Computed values

Task: estimate the WC result for VTiSi in P4/nmm.
Answer: electronic DOS in a window of about ±0.2 eV centered on the Fermi energy 0.767 states/eV per atom

Q: What does revTPSS give for Ta3Cu in P4/mmm?
A: The electronic DOS in a window of about ±0.2 eV centered on the Fermi energy is 0.946 states/eV per atom and the mean Fermi speed is 3.509 10⁵ m/s.